r2SCAN+rVV10 gives Bi$_{11}$Sb (Cm) an elastic constant (C11) of 78.2 GPa, an elastic constant (C12) of 28.0 GPa, an elastic constant (C13) of 24.2 GPa, an elastic constant (C22) of 78.7 GPa, an elastic constant (C23) of 23.8 GPa and an elastic constant (C33) of 34.1 GPa.
r2SCAN+rVV10 gives Fr2KGdI6 (Fm-3m) a field gradient Vzz (Fr) of 0.00 ×10²¹ V/m², a field gradient Vzz (K) of 0.00 ×10²¹ V/m², a field gradient Vzz (Gd) of 0.00 ×10²¹ V/m², a field gradient Vzz (I) of 9.17 ×10²¹ V/m², a field gradient's asymmetry (I) of 0.00 and a quadrupole coupling size (I) of 153 MHz.
r²SCAN gives Li$_{8}$ThSe$_{6}$ (R$\bar{3}$) a nearest neighbours (Li–Se) of 2.52 Å and a nearest neighbours (Th–Se) of 2.90 Å.
r²SCAN predicts that Ca$_{2}$Pd$_{5}$SnGe$_{2}$ (P4/mbm) has an electrons per atom (filled shells, Ge 4s) of 1.5, a band centre from the Fermi level (filled shells, Ge 4s) of -9.36 eV, an electrons per atom (filled shells, Ge 4p) of 3.1 and a band centre from the Fermi level (filled shells, Ge 4p) of -3.67 eV.